When a neutral Tl antisite on the Si site (Tl_Si) in MnTl2SiSe4 [I-42m, tetragonal] (32 atoms per supercell, pure elements as reference) is calculated with DFT-r2SCAN (remark: not the ground state), the formation energy E_f is 1.9 eV.
When AuPdCs2O4 [Amm2, orthorhombic] is calculated with r2SCAN-L, the DOS near EF (about ±0.4 eV) is 0.562 states/eV per atom.